| formula | symmetry | system | theory | result |
|---|---|---|---|---|
| MnYCsSe3 | Cmcm | - | r2SCAN | maximum atomic magnetic moment μ_max 4.15 μ_B; saturation magnetisation μ_0M_s 0.00 T; energy by which FM order is favored over the best competing order -63 meV per magnetic atom |
| PbCaSr | Pnma | start: r²SCAN | GW (G0W0 from r2SCAN) | theoretical VBM–CBM gap 0.81 eV |
| MnTcSb | Cm | - | r2SCAN | theoretical VBM–CBM gap 0.00 eV |
| Al2NiTh | Cmcm | - | r2SCAN | mean atomic volume 19.0 Å3/atom |
| Cu2TeSe | P21 | - | r2SCAN+rVV10 | formation energy -0.05 eV atom⁻¹ |
| YCeCa2O5 | Cmcm | - | r2SCAN+U | ρ_calc 4.93 g/cm³; energy above the convex hull of competing phases 35 meV/atom |
| full-Heusler Fe2NbAl | Fm-3m | - | PBE | ρ_calc 7.44 g/cm³; energy above the convex hull of competing phases -122 meV/atom; cohesive energy Ec 5.46 eV atom⁻¹ |
| HfGeBr6 | R3 | - | HSE06+D3 | net spin moment 0.00 μB/atom |